DFT results

Within r²SCAN, a Ga atom (bonded to 4 O; to 5 O without the defect; 2.57 Å from the defect) at an O vacancy (charge 0; the missing O was bonded to 1 In and 2 Ga; nearest metals Ga at 1.8 Å, In at 1.8 Å, Ga at 2.6 Å, Ga at 3.3 Å and Ga at 3.3 Å) in amorphous mixed oxide of indium, gallium and zinc in the atomic proportions 1:4:1 (remark: such values missed their lab check; a learned potential made the glass; the sign means little, as η is near 1) is found to have a ⁷¹Ga quadrupolar coupling constant C_Q of 13.7 MHz and an EFG asymmetry parameter η of 0.93.

A Ga atom (bonded to 5 O; 3.56 Å from the defect) at an O vacancy (charge +2; the missing O was bonded to 2 Ga and 2 Zn; nearest metals Ga at 2.1 Å, Zn at 2.2 Å, Ga at 2.4 Å, Ga at 3.5 Å and Zn at 3.5 Å) in Ga-Zn-O in the amorphous phase (Ga:Zn at. ratio 2:1) was studied in r²SCAN (remark: such values missed their lab check; a learned potential made the glass; includes a lasting rearrangement of the glass), where its ⁷¹Ga quadrupolar coupling constant C_Q equals -5.0 MHz and its EFG asymmetry parameter η equals 0.30.

A Ga atom (bonded to 6 O at 1.80 to 2.23 Å) in In-Ga-O in the amorphous phase (In:Ga at. ratio 1:5) (defect-free, melt-quenched sample 5) was studied in LAK on r²SCAN geometries (remark: such values missed their lab check; a learned potential made the glass), where its ⁷¹Ga quadrupolar coupling constant C_Q equals -38.6 MHz.

A Ga atom (bonded to 4 O at 1.79 to 1.91 Å) in amorphous In-Ga oxide (In:Ga = 1:2) (defect-free, quenched sample 4) was studied in r²SCAN with semicore states (remark: such values missed their lab check; a learned potential made the glass), where its ⁷¹Ga quadrupolar coupling constant C_Q equals 16.7 MHz.

Within LAK on r²SCAN geometries, a Ga atom (bonded to 5 O; 4.00 Å from the defect) at an O vacancy holding one H (charge -1; as H on metal; the missing O was bonded to 3 Ga; nearest metals Ga at 1.4 Å, Ga at 1.5 Å, Ga at 2.6 Å, Ga at 2.8 Å and Ga at 3.4 Å) in amorphous Ga2O3 (remark: such values missed their lab check; a learned potential made the glass; the structure isn't a minimum in HSE06; metals trap two of the electrons) is found to have a ⁷¹Ga quadrupolar coupling constant C_Q of -16.6 MHz.

A Ga atom (neighbours O at 1.80, 1.81, 1.84 and 1.89 Å; nearest metal Ga at 3.13 Å; 2.36 Å from the defect) at interstitial H (charge +1; as a hydroxyl; nearest metals Ga at 2.4 Å, Zn at 2.5 Å, Zn at 2.5 Å, Ga at 2.6 Å and Ga at 2.8 Å) in Ga-Zn-O in the amorphous phase (Ga:Zn at. ratio 5:1) was studied in HSE06 on r²SCAN geometries (remark: such values missed their lab check; a learned potential made the glass), where its ⁷¹Ga quadrupolar coupling constant C_Q equals 17.8 MHz and its EFG asymmetry parameter η equals 0.46.